Calculated properties

Q: What does DFT (PBEsol) give for La2GaAl2As (lanthanum gallium aluminum arsenide) (space group Imm2, no. 44) (+0.8% biaxial strain in the (001) plane)?
A: The E_strained − E_unstrained is 1.072 meV per atom and the mean biaxial stress (tension positive) is 0.953 GPa.

Task: estimate the GFN1-xTB (tight binding) result for monoclinic Ga2O3 (+1% biaxial strain in the (100) plane).
Answer: E_strained − E_unstrained 0.850 meV per atom and mean biaxial stress (tension positive) 1.218 GPa

Task: estimate the Tersoff (force field) result for Si7C (space group P-43m, no. 215) (-4.5% biaxial strain in the (001) plane, other dimensions held).
Answer: E_strained − E_unstrained 62.89 meV per atom and mean biaxial stress (tension positive) -14.72 GPa

Q: What does PET-OMat-S (machine-learned potential) give for ordered Ta0.5Nb0.5C (space group Cm, no. 8) (+0.5% uniaxial strain along [001])?
A: The E_strained − E_unstrained is 0.366 meV per atom and the applied uniaxial stress (σ > 0 for tension) is 1.982 GPa.

Task: estimate the PET-MAD-S 1.6 (machine-learned potential) result for Pt2Pd2GeSi3 (space group Pm) (-0.8% biaxial strain in the (001) plane).
Answer: E_strained − E_unstrained 1.503 meV per atom and mean biaxial stress (tension positive) -1.981 GPa

Task: estimate the DFT (PBEsol) result for ordered Hg0.5Zn0.5Se (space group R3m, no. 160) (+2% biaxial strain in the (0001) plane).
Answer: E_strained − E_unstrained 5.221 meV per atom and mean biaxial stress (tension positive) 1.782 GPa

Task: estimate the DFT (PBE) result for Sr2HgB2O6 (space group R-3m, no. 166) (-3% biaxial strain in the (0001) plane).
Answer: E_strained − E_unstrained 18.41 meV per atom and mean biaxial stress (tension positive) -7.563 GPa

Task: estimate the PET-MAD-S 1.6 (machine-learned potential) result for Nb4VC2N3 (space group P-6m2, no. 187) (-0.75% uniaxial strain along [11-20]).
Answer: E_strained − E_unstrained 0.821 meV per atom and applied uniaxial stress (σ > 0 for tension) -3.364 GPa